Simulation summary

Substitutional Co on the Ir site at the 1/2⟨110⟩ 60° dislocation in Ir (Fm-3m, cubic) (b = 1/2⟨110⟩, ξ ∥ ⟨110⟩, (111) glide plane, defect repeated periodically every 8.1 Å along the line) was studied in DFT-PBEsol, where its distance of its best site from the core's centre equals 3.6 Å.
Within DFT-r2SCAN, an O atom (neighbours Ga at 1.83 Å (which has 5 O), Zn at 1.86 Å (4 O), Zn at 2.01 Å (4 O); 2.68 Å from the defect) at an O vacancy holding one H (charge -1; as H on metal; the missing O was bonded to 4 Zn; nearest metals Zn at 1.7 Å, Zn at 2.0 Å, Zn at 2.3 Å, Zn at 2.7 Å and Zn at 3.3 Å) in amorphous gallium-zinc oxide (1:2 Ga:Zn) (remark: such values missed their lab check; a learned potential made the glass; it may ionize in a larger cell; metals trap two of the electrons, and in HSE06 such forms are almost never as stable as charge +1; includes a lasting rearrangement of the glass) is found to have a quadrupole coupling C_Q of ¹⁷O of -2.81 MHz and a field-gradient asymmetry η of 0.87.
$\mathrm{Ni_{Ti}}$ in rutile TiO$_{2}$ (P4$_{2}$/mnm, tetragonal) (charge +1, spin 1/2, about C1 symmetry, nucleus: O with 1 Ni at 1.85 Å and 2 Ti at 1.93 to 2.00 Å, 3.71 Å from the atom with the most spin) was studied in r2SCAN on HSE06 geometries (remark: this charge is never the stable one; the ground state is unsure), where its quadrupole coupling eQVzz/h of ¹⁷O equals -6.55 MHz and its net spin on the atom (in its Voronoi cell) equals 0.004 electrons.
Within DFT-r2SCAN, a C vacancy with added 4 H near the interface of SiO2 on the polar faces of 4H-SiC (3.8 Å into the 4H-SiC from interface 1, the Si face, (0001), of 4H-SiC against SiO2) (remark: one site in one model; this method missed its lab check) is found to have a Si-H bond length (charge state 0) of 1.449 Å, a harmonic Si-H stretch wavenumber (charge state 0) of 2464 cm-1, an anharmonic Si-H stretch wavenumber (charge state 0) of 2414 cm-1, a harmonic Si-D stretch wavenumber (charge state 0) of 1773 cm-1 and an anharmonic Si-D stretch wavenumber (charge state 0) of 1747 cm-1.
Within DFT-r2SCAN, an O atom (bonded to 3 In; to 4 In without the defect; 3.42 Å from the defect) at interstitial H (charge +1; as a hydroxyl; nearest metals In at 2.7 Å, In at 2.7 Å, In at 2.9 Å, Zn at 3.1 Å and In at 3.1 Å) in amorphous phase of In-Ga-Zn-O with 10:1:1 cation stoichiometry (remark: not checked against measurements; a learned potential made the glass; without the cell's charged background, about 0.2 eV higher per unit of positive charge; with the core hole its sign may differ) is found to have an initial-state O 1s binding-energy shift (relative to its element's mean in the defect-free film) of -0.60 eV and an initial-state O 1s binding-energy shift (relative to the same atom without the defect) of -0.41 eV.
Within optB88-vdW//rev-vdW-DF2, cyclo[C(CHCH$_{3}$)CH(O)CHCHCH]* + O* → cyclo[C(CHCH$_{2}$)CH(O)CHCHCH]* + OH* on Rh(100) (remark: the same calculation in rev-vdW-DF2 missed its lab check) is found to have an activation barrier from the separately adsorbed reactants of 1.03 eV.
The reaction HBr(g) → Br(surface) + 1/2 H2(g) on initially clean W(110) after adsorption of 4.7 Br atoms per nm² (periodic surface cell, 0.85 nm² in area) was studied in RPBE//r2SCAN+rVV10 (remark: r2SCAN+rVV10 missed its lab check), where its mean reaction energy (from zero up to this coverage) equals -1.64 eV.
Within DFT-r2SCAN, the $\mathrm{Ca_{Al}}$–$\mathrm{Ca_{Al}}$ complex in sapphire (Al$_{2}$O$_{3}$) (lowest-energy configuration for each charge state) (remark: not checked against measurements) is found to have a relaxation volume (charge -1, Fermi level at the valence band top) of 23.8 Å³ and a relaxation volume (charge -1, Fermi level at the conduction band bottom) of 15.8 Å³.
Within LAK on r2SCAN geometries, an In atom (bonded to 6 O at 2.05 to 2.53 Å) in amorphous phase of In-Ga-Zn-O with 2:1:1 cation stoichiometry (non-defective cell, melt-quench realization 8) (remark: such values missed their lab check, which had only other elements; a learned potential made the glass) is found to have a quadrupole coupling C_Q of ¹¹⁵In of 357 MHz.
A surface Hf atom (bonded to 6 O, and to F of the adsorbate; 1.1 Å below the adsorbate-free surface's top heavy atom; one of 3 alike) beside reacted TaF5 (split into F4Ta (on Hf and O) and F (on Hf)) on clean (-111)-oriented monoclinic HfO$_{2}$ surface (surface coverage 0.76 nm⁻²) was studied in r2SCAN+rVV10 (remark: other products may be lower), where its shortest bond length Hf-O equals 2.04 Å, its longest bond length Hf-O equals 2.21 Å and its bond length Hf-F (to the adsorbate) equals 2.20 Å.
Within r2SCAN ΔSCF on r2SCAN+rVV10 geometries, a Cl atom (bonded to Si; accepting an H bond from N; one of 2 alike) of intact adsorbed SiH2Cl2 on AlN(10-10), with one NH2 on each top Al and one H on each top N (coverage 1.08 per nm²) (remark: its lab check passed, but had no case like this; partly dissociated, with a bond stretched by over 18%) is found to have a core-level Cl 2p3/2 binding energy (from the vacuum level of the adsorbate-free surface, calibrated to one measured line) of 201.69 eV.
An O atom (bonded to 2 In and 2 Ga; 3.88 Å from the defect) at an O vacancy (charge 0; the missing O was bonded to 1 In and 2 Ga; nearest metals In at 1.8 Å, Ga at 1.8 Å, Ga at 2.7 Å, Ga at 3.0 Å and In at 3.6 Å) in amorphous indium-gallium oxide (2:1 In:Ga) was studied in DFT-r2SCAN (remark: such values missed their lab check; a learned potential made the glass; the structure isn't a minimum in HSE06; it may ionize in a larger cell), where its quadrupole coupling C_Q of ¹⁷O equals 1.64 MHz and its field-gradient asymmetry η equals 0.60.
An O atom (bonded to 1 Ga and 3 Zn; 3.79 Å from the defect) at an O vacancy (charge 0; the missing O was bonded to 2 Ga and 1 Zn; nearest metals Ga at 1.4 Å, Zn at 1.8 Å, Ga at 2.0 Å, Zn at 3.1 Å and Zn at 3.2 Å) in amorphous gallium-zinc oxide (1:1 Ga:Zn) was studied in LAK on r2SCAN geometries (remark: such values missed their lab check; a learned potential made the glass), where its quadrupole coupling C_Q of ¹⁷O equals 1.81 MHz.
Within r2SCAN with semicore states, an O atom (bonded to 3 Ga at 1.83 to 1.90 Å) in amorphous phase of In-Ga-Zn-O with 1:4:1 cation stoichiometry (non-defective cell, melt-quench realization 4) (remark: such values missed their lab check; a learned potential made the glass) is found to have a quadrupole coupling C_Q of ¹⁷O of 5.84 MHz.
Within r2SCAN on r2SCAN+rVV10 geometries, a free-standing (111) film of 5 cation layers cut from polar orthorhombic (Pca21) Hf0.5Zr0.5O2 (polar axis c, Hf and Zr in alternate planes, with 4 × (O added as a peroxide) on each face per 45 Å² cell) (remark: not checked against measurements; includes the effect of the field from its faces' net charge) is found to have an excess energy per surface area (mean of both faces, relative to the crystal and free O2 at 0 K) of 2.180 J/m², an energy relative to the bulk monoclinic (P21/c) phase and free O2 at 0 K of 672.1 meV per cation and an energy change from the bare film (per O added as a peroxide, taking up O2, negative if favorable) of 0.543 eV.
Within LAK on r2SCAN geometries, an In atom (bonded to 6 O at 2.10 to 2.32 Å) in amorphous indium-zinc oxide (2:1 In:Zn) (non-defective cell, melt-quench realization 7) (remark: such values missed their lab check, which had only other elements; a learned potential made the glass; the sign means little, as η is near 1) is found to have a quadrupole coupling C_Q of ¹¹⁵In of -159 MHz.
The band of the antisymmetric deformation of CH3 bonded to O (4 modes per cell) at the reacting site after the step N-H* + SiPh(OMe)3 → N-SiPh(OMe)2* + MeOH on (0001)-oriented β-Si$_{3}$N$_{4}$ with 6.0 NH$_{2}$ and 6.0 NH surface species per nm² (computational cell 1.5 nm² in area) was studied in r2SCAN+rVV10 (remark: such values missed their lab check in r2SCAN+rVV10; the product may have lower forms), where its harmonic wavenumber of the band's lowest mode equals 1479 cm-1 and its harmonic wavenumber of the band's highest mode equals 1496 cm-1.
Ga on N's site in TiN (Fm-3m) was studied in optB86b-vdW on r2SCAN geometries (remark: not checked against measurements), where its solution energy (against bulk Ga and N2) equals 7.34 eV.
Within DFT-r2SCAN, Rh at the Σ3 (111)[1-10] symmetric tilt grain boundary in bcc Mo (one solute atom per 0.69 nm²) (remark: not checked against measurements) is found to have a free-surface segregation energy from a substitutional site in bulk Mo (negative if bound) (solute at its most stable site on either fracture surface) of -1.24 eV.
Zr on Pt's site in PtAl2 (Fm-3m) was studied in DFT-r2SCAN (remark: not checked against measurements), where its solution energy (against bulk Zr and bulk Pt) equals 4.54 eV.
Within rev-vdW-DF2, 4-atom Sb cluster on the clean buckled-dimer Si(100)-p(2×2) surface (most stable configuration found, no reaction with the surface) (remark: the same calculation in r2SCAN+rVV10 missed its lab check) is found to have a binding energy per atom against free atoms (positive if bound) of 3.57 eV and an energy to split into adsorbed clusters of 2 and 2 atoms of -0.63 eV.
Within DFT-r2SCAN, a Zn atom (bonded to 4 O; 3.91 Å from the defect) (the higher in coupling of 2 such) at an O vacancy holding two H (charge +2; as one H on metal and a hydroxyl; the missing O was bonded to 4 Zn; nearest metals Zn at 1.9 Å, Zn at 2.0 Å, Zn at 2.4 Å, Zn at 2.7 Å and Zn at 3.5 Å) in amorphous gallium-zinc oxide (1:5 Ga:Zn) (remark: such values missed their lab check; a learned potential made the glass) is found to have a quadrupole coupling C_Q of ⁶⁷Zn of 33.0 MHz and a field-gradient asymmetry η of 0.68.
Within DFT-r2SCAN, an O atom (bonded to 1 In and 3 Zn; 2.59 Å from the defect) at an O vacancy with one H 3.3 Å away (charge -1; as H on metal; the missing O was bonded to 2 In and 2 Zn; the metals nearest to the vacant site are In at 1.6 Å, Zn at 1.8 Å, Zn at 2.0 Å, Zn at 2.3 Å and Zn at 3.6 Å) in amorphous phase of In-Ga-Zn-O with 5:1:6 cation stoichiometry (remark: not checked against measurements; a learned potential made the glass; it may ionize in a larger cell; metals trap two of the electrons, and in HSE06 such forms are almost never as stable as charge +1; without the cell's charged background, about 0.2 eV higher per unit of positive charge; with the core hole its sign may differ) is found to have an initial-state O 1s binding-energy shift (relative to its element's mean in the defect-free film) of -0.33 eV and an initial-state O 1s binding-energy shift (relative to the same atom without the defect) of -0.07 eV.
Within r2SCAN+rVV10, the etch step *GaF2 + *O + HF(g) + H2O(g) → *GaF2-F + *O-H + H2O(g) (HF splitting its H-F bond over GaF2 and O, with H2O as the proton's relay) on fluorinated β-Ga2O3(010), with 2.9 terminal F and 8.7 bridging F per nm² (at a site with one Ga that starts bonded to F at 1.75, F at 1.99, O at 1.87, O at 1.87 and O at 2.05 Å, 1.37 nm² cell) (remark: the surface is metastable, as it has a lower form) is found to have a highest occupied level of the slab (after the step, with any gaseous product gone, relative to vacuum) of -8.98 eV, a lowest unoccupied level of the slab (after the step, with any gaseous product gone, relative to vacuum) of -5.75 eV and a change in the cell's outward dipole (after the step, with any gaseous product gone, from the surface before the step) of -0.05 e Å.
Within ωB97M-V/C-PCM//B3LYP-D4, the aqueous cleavage of the Si-B bond of SiH2(OH)-BH3⁻ (a cluster model of boron-doped silicon) by F⁻ with NH4⁺ (3 additional explicit water molecules, 1 M preassociated etchant, direct pathway without adduct formation) (remark: this method missed its lab check; the change with temperature is unreliable) is found to have a log10 of the Eyring rate per bond in s⁻¹ (80 °C, 1 mol/L of preassociated etchant) of -6.1.
Within rev-vdW-DF2, CCC* → C2* + C* on O/Ru(10-15) (O precoverage = 14.8 nm⁻²) (slab area 1.35 × 10⁻¹⁴ cm² per cell) (remark: not checked against measurements; the surface itself rearranges; the layer rearranges into a higher form than its reference, and a lower one may exist; the search may have missed a lower arrangement of the layer) is found to have a reaction energy (each species adsorbed separately) of -0.55 eV.
Within HSE06-D3(BJ)//r2SCAN+rVV10, the etch step (*Ge)(*GeH)GeF2 + H2O(g) → (*GeH)GeF2(OH) + *GeH (H2O breaking the Ge-Ge back bond; once the site has reacted with 1 HF) on Ge(110) with a single hydrogen atom chemisorbed on each first-layer germanium atom (simulation box with 1.36 nm² in-plane area) (remark: r2SCAN+rVV10 missed its lab check on barriers; a higher saddle may lie on the way; the saddle covers only part of the step) is found to have an activation barrier (from the adsorbed state) of 1.06 eV, a transition-state energy (relative to the separated reactants) of 0.81 eV, a reverse barrier of 0.99 eV and an overall barrier (largest rise from any state to a later one) of 1.06 eV.
Within PBE0-D3(BJ)//ωB97X-D3(BJ), the protonolysis reaction Ga(CH$_{3}$)$_{3}$(g) + CH$_{3}$CH$_{2}$OH(g) → Ga(CH$_{3}$CH$_{2}$O)(CH$_{3}$)$_{2}$(g) + CH$_{4}$(g) is found to have a reaction enthalpy at 298 K of -85.6 kJ/mol.
polar orthorhombic (Pca21) Hf0.5Zr0.5O2 with N on 3.12% of the anion sites and F on 3.12% of the anion sites (stress-free, one quasi-random Hf16Zr16O60N2F2 cell) was studied in DFT-HSE06 (remark: not checked against measurements), where its Hill bulk modulus equals 217 GPa and its Hill shear modulus equals 112 GPa.
Within RPBE on r2SCAN geometries, vacancy-assisted Ni migration in Mo$_{3}$Si (Pm-3n, cubic) (replacing molybdenum, with a molybdenum-site vacancy as its partner) (remark: not checked against measurements; an upper bound; activation energies built on it missed their lab check) is found to have a migration barrier (in all three dimensions) of 1.95 eV and a top of the highest hop in which the guest moves (above the lowest guest-vacancy pair) of 0.93 eV.
An O atom (bonded to 1 In, 1 Ga and 2 Zn; to 1 In, 1 Ga and 1 Zn without the defect; 3.83 Å from the defect) at an O vacancy (charge +2; the missing O was bonded to 2 Ga and 1 Zn; nearest metals Ga at 1.4 Å, Zn at 2.2 Å, Ga at 2.5 Å, Zn at 2.7 Å and Zn at 2.8 Å) in amorphous In-Ga-Zn oxide (In:Ga:Zn = 2:1:3) was studied in HSE06 on r2SCAN geometries (remark: such values missed their lab check; a learned potential made the glass; includes a lasting rearrangement of the glass; the sign means little, as η is near 1), where its quadrupole coupling C_Q of ¹⁷O equals 3.29 MHz.
Within DFT-r2SCAN, an O atom (bonded to 3 In and 1 Ga; 2.53 Å from the defect) at an O vacancy with one H 2.4 Å away (charge -1; as H on metal; the missing O was bonded to 2 Ga and 1 Zn; the metals nearest to the vacant site are Zn at 1.4 Å, Ga at 1.4 Å, Ga at 2.0 Å, Zn at 3.4 Å and Zn at 3.7 Å) in melt-quenched amorphous InGaZnO$_{4}$ (quench rate 3 K/ps) (remark: not checked against measurements; a learned potential made the glass; it may ionize in a larger cell; metals trap two of the electrons, and in HSE06 such forms are almost never as stable as charge +1; without the cell's charged background, about 0.2 eV higher per unit of positive charge; with the core hole its sign may differ) is found to have an initial-state O 1s binding-energy shift (relative to its element's mean in the defect-free film) of 0.21 eV and an initial-state O 1s binding-energy shift (relative to the same atom without the defect) of -0.07 eV.